Computed values

r2SCAN+U shifted to the HSE06 gap gives SrMg14MnO16 in #47 a long-wavelength index of refraction of 1.75, an optical permittivity ε_opt of 3.05, a 589 nm refractive index of 1.77, a birefringence in the long-wavelength limit of 0.019, a Δn at 589 nm of 0.022 and an Abbe's number of 51.
r2SCAN+rVV10 predicts that Pt2AuBi8 in C2/m has a nearest-neighbour Pt–Bi distance of 2.72 Å and a nearest-neighbour Pt–Au distance of 2.77 Å.
r2SCAN+rVV10 predicts that AgGeTeS in #8 has a 400–700 nm absorption cross section per volume of a sphere in water in the small-particle limit of 13 μm²/μm³ and a 700–1350 nm absorption cross section per volume of a sphere in water in the small-particle limit of 4.0 μm²/μm³.
r2SCAN+rVV10 predicts that Rb4La3SbS8 in #166 has a La-site V_zz of 7.47 ×10²¹ V/m², an EFG asymmetry parameter η at the La site of 0.21, a magnitude of C_Q(La) of 37.2 MHz, a frequency of the uppermost La NQR line of 7.94 MHz, a Sb-site V_zz of -2.62 ×10²¹ V/m² and an EFG asymmetry parameter η at the Sb site of 0.00.
r²SCAN predicts that KMnUS3 in #63 has a band center ε_5f − E_F of occupied U states of -0.86 eV, a per-atom electron population of the occupied S(3p) states of 4.8 and a band center ε_3p − E_F of occupied S states of -3.96 eV.
r²SCAN predicts that BaPd2PtGa4 in #166 has a per-atom electron population of the occupied Ba(5p) states of 5.9, a band center ε_5p − E_F of occupied Ba states of -13.77 eV, a per-atom electron population of the occupied Pd(4d) states of 9.3, a band center ε_4d − E_F of occupied Pd states of -3.51 eV, a per-atom electron population of the occupied Pt(5d) states of 9.0 and a band center ε_5d − E_F of occupied Pt states of -4.05 eV.
r²SCAN predicts that Y2CuAl3 in #194 has a bulk modulus of 86 GPa.
r2SCAN+rVV10 predicts that C12H12CdI2N2 in #15 has a per-atom electron population of the occupied N(2p) states of 4.1, a band center ε_2p − E_VBM of occupied N states of -6.76 eV, a per-atom electron population of the occupied H(1s) states of 0.6, a band center ε_1s − E_VBM of occupied H states of -6.81 eV, a per-atom electron population of the occupied Cd(4d) states of 10 and a band center ε_4d − E_VBM of occupied Cd states of -8.16 eV.
r²SCAN predicts that GdAg6O8Cl in Fm-3m has an enthalpy of formation of -0.79 eV atom⁻¹.
r2SCAN+rVV10 shifted to the HSE06 gap gives Cu3Ga3Te4Se2 in #5 a refractive index at 589 nm in a direction 46° from the a axis of 3.69, a n (E ∥ b, λ = 589 nm) of 3.71 and a refractive index n for 589 nm light polarised at 37° to the c axis of 3.77.
r²SCAN predicts that YBi3Ti3O12 in #7 has an enthalpy of formation of -2.65 eV atom⁻¹.
r²SCAN gives U2Mo in Fmmm an enthalpy of formation of 0.09 eV atom⁻¹.